DFT results

- InN, Pd_In defect: r2SCAN meta-GGA (remark: a lower state may be missing; the spin is unsure) no. of unpaired electrons for defect charge +3 0.0
- CN4Si2 [Aea2, orthorhombic], Cr_Si defect: r2SCAN meta-GGA no. of unpaired electrons for defect charge +2 0.0, no. of unpaired electrons for defect charge +1 1, no. of unpaired electrons for defect charge 0 2, no. of unpaired electrons for defect charge -1 3, no. of unpaired electrons for defect charge -2 4, Cr site-projected magnetic moment inside the PAW augmentation sphere, defect charge +1 1.06 Bohr magnetons
- orthorhombic Bi2O9SrTa2 [Cmc21, orthorhombic], N_O defect, site 8b, first coordination shell 1 × Ta, average site–Ta distance 1.89 Å: r2SCAN meta-GGA (remark: the spin is unsure) no. of unpaired electrons for defect charge +5 0.0, no. of unpaired electrons for defect charge +3 2, no. of unpaired electrons for defect charge -1 0.0, N site-projected magnetic moment inside the PAW augmentation sphere, defect charge +3 0.73 Bohr magnetons
- AlAs8Ga7 [F-43m, cubic], Hf_Ga defect, ordered alloy, 24g site, 4 As neighbours at a mean 2.46 Å: r2SCAN meta-GGA no. of unpaired electrons for defect charge +1 0.0, no. of unpaired electrons for defect charge 0 1, Hf site-projected magnetic moment inside the PAW augmentation sphere, defect charge 0 0.45 Bohr magnetons
- Al3As4In [P-43m, cubic], Co_Al defect, alloy with ordered site occupancies: r2SCAN meta-GGA no. of unpaired electrons for defect charge +1 1, no. of unpaired electrons for defect charge -1 3, no. of unpaired electrons for defect charge -2 2, Co site-projected magnetic moment inside the PAW augmentation sphere, defect charge +1 1.49 Bohr magnetons, Co site-projected magnetic moment inside the PAW augmentation sphere, defect charge -1 2.29 Bohr magnetons, Co site-projected magnetic moment inside the PAW augmentation sphere, defect charge -2 1.78 Bohr magnetons
- rhombohedral Bi2Te3, Pt_Bi defect: r2SCAN+rVV10 (remark: the spin is unsure) no. of unpaired electrons for defect charge +1 0.0, no. of unpaired electrons for defect charge 0 1, no. of unpaired electrons for defect charge -1 0.0, Pt site-projected magnetic moment inside the PAW augmentation sphere, defect charge 0 0.28 Bohr magnetons
- HfO4Zr [P-1, triclinic], Co_Zr defect, alloy with ordered site occupancies: r2SCAN meta-GGA no. of unpaired electrons for defect charge +1 2, no. of unpaired electrons for defect charge -1 4, no. of unpaired electrons for defect charge -2 3, no. of unpaired electrons for defect charge -3 2, Co site-projected magnetic moment inside the PAW augmentation sphere, defect charge +1 1.33 Bohr magnetons, Co site-projected magnetic moment inside the PAW augmentation sphere, defect charge -1 3.02 Bohr magnetons
- C-type La2O3, Pd_i defect: r2SCAN meta-GGA (remark: the spin is unsure; a lower state may be missing; the guest may have taken a host atom's site) no. of unpaired electrons for defect charge -2 0.0
- wurtzite BeO [P63mc], Rh on Be's site: r2SCAN meta-GGA (remark: the spin is unsure) no. of unpaired electrons for defect charge -3 0.0, Rh site-projected magnetic moment inside the PAW augmentation sphere, defect charge +2 0.62 Bohr magnetons, Rh site-projected magnetic moment inside the PAW augmentation sphere, defect charge +1 1.37 Bohr magnetons, Rh site-projected magnetic moment inside the PAW augmentation sphere, defect charge 0 2.19 Bohr magnetons, Rh site-projected magnetic moment inside the PAW augmentation sphere, defect charge -1 1.59 Bohr magnetons, Rh site-projected magnetic moment inside the PAW augmentation sphere, defect charge -2 0.89 Bohr magnetons
- ZrSiO4 [I41/amd], P on O's site: r2SCAN meta-GGA no. of unpaired electrons for defect charge +7 0.0, no. of unpaired electrons for defect charge +5 0.0, no. of unpaired electrons for defect charge +3 0.0, no. of unpaired electrons for defect charge +1 0.0, no. of unpaired electrons for defect charge 0 1, no. of unpaired electrons for defect charge -1 0.0